Task: estimate the PET-OMAD-S (machine-learned potential) result for Pb4Sn4Se2TeS5 [Immm, #71] (remark: doubtful: the cell and its end members may not have kept one structure).
Answer: formation energy referenced to the Cmmm phases of Pb2Sn2SeTe3 and Pb2Sn2SeS3 19.78 meV/atom

Task: estimate the r2SCAN+rVV10 result for Pb4Sn4Se2Te3S3 [C2/m, #12] (remark: doubtful: the cell and its end members may not have kept one structure).
Answer: formation energy referenced to the Cmmm phases of Pb2Sn2SeTe3 and Pb2Sn2SeS3 19.67 meV/atom